- elementary step MoO₂F₂* + B* → MoO₂F* + BF* on Mo(110): rev-vdW-DF2 (remark: the barrier may be too low, as DFT didn't follow the whole path) TS Mo···F distance (bond cleavage) 2.05 angstrom, transition-state F–B distance for the bond being formed 1.89 angstrom, absolute value of the transition-state imaginary frequency, frozen slab 300 cm⁻¹, total net Bader charge of the adsorbed species in the TS geometry -2.22 e, ZPE correction to Ea,fwd -0.01 eV
- MoNF₂* → MoNF* + F* on the Mo/N-terminated β-Mo₂N(001) surface: rev-vdW-DF2 TS Mo···F distance (bond cleavage) 2.83 angstrom, absolute value of the transition-state imaginary frequency, frozen slab 70 cm⁻¹, total net Bader charge of the adsorbed species in the TS geometry -1.27 e, ZPE correction to Ea,fwd -0.03 eV